compound; symmetry; case; functional; surface energy γ [J m-2]
ZrNb2Fe4Si; R3m; (0001) surface; PBEsol; 2.70